An O atom (neighbours Zn at 1.92 Å (which has 4 O), Ga at 1.99 Å (5 O), In at 2.05 Å (4 O), Zn at 2.14 Å (5 O); 1.76 Å from the defect) at an O vacancy (charge +2; the missing O was bonded to 2 In and 2 Zn; nearest metals Zn at 1.6 Å, Zn at 1.9 Å, In at 2.5 Å, In at 2.6 Å and Ga at 3.0 Å) in amorphous InGaZnO4 (cooled at 270 K/ps) (1 eV broadening, energy scale calibrated to ZnO's measured peak) was studied in r2SCAN with half a core hole (remark: such values missed their lab check; a learned potential made the glass; includes a lasting rearrangement of the glass), where its onset of the O K-edge absorption (where the cross-section reaches 0.25 Mb) equals 531.67 eV, its centroid of the O K-edge absorption (over 528 to 548 eV) equals 539.06 eV, its peak energy of the O K-edge absorption (1st of 5 peaks) equals 534.0 eV, its peak energy of the O K-edge absorption (2nd of 5 peaks) equals 540.6 eV, its peak energy of the O K-edge absorption (3rd of 5 peaks) equals 542.0 eV and its peak energy of the O K-edge absorption (4th of 5 peaks) equals 544.0 eV.

The band of the antisymmetric C-H stretch of CH3 bonded to Si (2 modes per cell) at the reacting site before the step Cl* + SiMe3* → SiMe3Cl (earlier: SiMe3Cl dissociates at its bond to Cl) on Ru(0001) (clean) (1.0 nm² cell) was studied in rev-vdW-DF2 (remark: not checked against measurements), where its infrared intensity (per cell, field normal to the surface) equals 2.7 km/mol.

Within harmonic transition-state theory on rev-vdW-DF2, the reaction CH3N(CH2)CH3* → N(CH3)2* + CH2* on Al-terminated γ-TiAl(110) (remark: this method missed its lab check on barriers) is found to have a log10 of the forward rate constant in s⁻¹ (200 °C) of 6.1, a log10 of the forward rate constant in s⁻¹ (300 °C) of 7.5, a log10 of the forward rate constant in s⁻¹ (400 °C) of 8.4 and a log10 of the backward rate constant in s⁻¹ (300 °C, per site at unit coverages) of -0.5.

Antimony substituting for zinc (Sb_Zn) in wurtzite ZnO in P6_3mc (charge +3, no free-carrier scattering, 1e20 defects/cm³, 300 K, relaxation-time approximation) was studied in r2SCAN + T-matrix and Boltzmann transport (remark: this method missed its lab check on dopants that give free carriers; the defect's scattering is probably a little low; the change in the bonds probably reaches beyond the atoms calculated), where its phonon frequency (below which 50% of the heat is carried) equals 2.0 THz and its phonon mean free path (below which 50% of the heat is carried) equals 64 nm.

Within CCSD(T)//ωB97X-D3(BJ), the gas-phase addition of SiH4 to WOCl4 to form WH(SiH3O)Cl4 (remark: not checked against measurements; its basis overbinds saddles with such heavy atoms, so the barrier is probably too low) is found to have an activation enthalpy at 298 K (from separated reactants, singlet path) of 101.4 kJ/mol.

Within r²SCAN, a periodically ordered alloy containing 1 Ge_Si per 8 Si lattice sites in Si in Fd-3m (neutral Si7Ge cell of symmetry P-43m, in shear on (111) along [11-2], other stresses relaxed) is found to have a volume change (at 21% shear strain) of -1.4 %, a volume change (at 24.5% shear strain) of -2.0 %, a volume change (at 28% shear strain) of -2.7 %, a volume change (at 31.5% shear strain) of -3.5 %, a volume change (at 35% shear strain) of -4.4 % and a volume change (at 38.5% shear strain) of -5.3 %.

the gas-phase dissociation TaF4(OH)⁻ → TaF3(OH) + F⁻ was studied in ωB97M-V//ωB97X-D3(BJ) (remark: not checked against measurements), where its dissociation energy at 0 K equals 3.63 eV.

A surface O atom (bonded to 3 Mo, and to B of the adsorbate; 0.2 Å above the adsorbate-free surface's top heavy atom; one of 2 alike) beside reacted B2H6 (split into B2H5 (on Mo and O) and H (on Mo)) on Mo(110)-(2×1)-O (θ = 1/2, 3-fold hollow sites) (coverage 0.89 per nm²) was studied in r2SCAN+rVV10 (remark: other products may be lower), where its shortest bond length O-Mo equals 2.09 Å, its longest bond length O-Mo equals 2.22 Å and its bond length O-B (to the adsorbate) equals 1.46 Å.